ZrAuAl$_2$ (Cmcm); PBEsol (remark: without LO-TO splitting); top optical phonon 374 cm-1
V$_2$NAs (P6$_3$/mmc); PBEsol (remark: without LO-TO splitting); top optical phonon 589 cm-1
CsMgTlTe2 (C2/m); PBEsol (remark: without LO-TO splitting); top optical phonon 260 cm-1
ordered MgSe$_{0.5}$Te$_{0.5}$ (R$\bar{3}$m); PBEsol (remark: without LO-TO splitting); top optical phonon 303 cm-1
CrAu$_8$ (I4/mmm); PBEsol (remark: without LO-TO splitting); top optical phonon 184 cm-1
Hf$_2$Nb$_2$C$_3$ (C2/m); PBEsol (remark: without LO-TO splitting); top optical phonon 686 cm-1
Mn2NiO8 (P-3); rVV10 (remark: without LO-TO splitting); top optical phonon 984 cm-1
Zr$_5$TiZn$_6$ (Cmmm); SevenNet-0 (machine-learned potential) (remark: doubtful: it relaxed to a cell whose proportions differ from the given one's by over 8%; without LO-TO splitting); top optical phonon 182 cm-1
Pb3Sn2S2Te3 (Cm); PET-OMAD-S (machine-learned potential) (remark: without LO-TO splitting); top optical phonon 212 cm-1
Ca$_2$SnTe$_3$ (Immm); PBEsol (remark: without LO-TO splitting); top optical phonon 179 cm-1
MnFe2Co (Pmm2); MEAM (force field) (remark: without LO-TO splitting); top optical phonon 304 cm-1
Sc$_3$Ir$_2$Cu (Cmmm); PET-OMat-S (machine-learned potential) (remark: without LO-TO splitting); top optical phonon 262 cm-1
Sn$_4$BiTe$_5$ (I4/m); PBEsol (remark: without LO-TO splitting); top optical phonon 105 cm-1
V$_6$Ga$_2$C (I4/mmm); PBEsol (remark: without LO-TO splitting); top optical phonon 763 cm-1
SrPdZnSn$_2$ (P4/nmm); PBEsol (remark: without LO-TO splitting); top optical phonon 195 cm-1
Ba$_2$AgSi (R3m); PBEsol (remark: without LO-TO splitting); top optical phonon 236 cm-1